With WC, we obtain for MnZn (Pm3̄m, #221) a magnetic moment of 1.40 μB per atom. With LAK, we obtain for CoNi₂WO₆ (R3, #146) (at p = 8 GPa) a magnetic moment of 0.30 μB per atom. Calculations on Fe₂Pt₃Ni₃ (P4mm, #99) with LAK yield a magnetic moment of 1.29 μB per atom. With WC, we obtain for LiGd₂ZnIn₂ (P6̄m2, #187) a magnetic moment of 2.57 μB per atom. With DFT (PBE), we obtain for L12 WCo₃ a magnetic moment of 0.13 μB per atom. With r2SCAN meta-GGA, we obtain for PbCrGeO₅ (C2/c, #15) a magnetic moment of 0.25 μB per atom. With DFT-LDA, we obtain for MnCuCd₂ (P4/mmm, #123) ((001) in-plane biaxial strain of +1.2%) a magnetic moment of 0.96 μB per atom. Calculations on Li₂NiCuO₄ (Imma, #74) with DFT (PBEsol) yield a magnetic moment of 0.12 μB per atom. Calculations on Mo₄MnFeB₄ (P4/m, #83) ((001)-plane biaxial strain: +3%, cell clamped out of plane) with DFT (PBEsol) yield a magnetic moment of 0.42 μB per atom. With HSE06 hybrid DFT, we obtain for KYCoO₃ (Imm2, #44) a magnetic moment of 0.17 μB per atom. With vdW-DF, we obtain for Fe₂CoNiB₄ (Pm, #6) ((001)-plane biaxial strain: +2%, cell clamped out of plane) a magnetic moment of 0.17 μB per atom. With r2SCAN meta-GGA, we obtain for BaCaV2O6 (Cmcm) a magnetic moment of 0.00 μB per atom. With DFT (PBE), we obtain for Ba₂TiRuO₆ (P4/mmm, #123) (using the Sr₂TiRuO₆ cell parameters) (remark: doubtful) a magnetic moment of 0.05 μB per atom. With DFT (PBEsol), we obtain for KLaCrO3 (C2) (+2.4% biaxial strain in the (001) plane) a magnetic moment of 0.00 μB per atom. Calculations on MnTi₂SnO₆ (R3, #146) with DFT-LDA yield a magnetic moment of 0.50 μB per atom. With PBE+U, we obtain for LaTeVO₆ (Cc, #9) a magnetic moment of 0.22 μB per atom.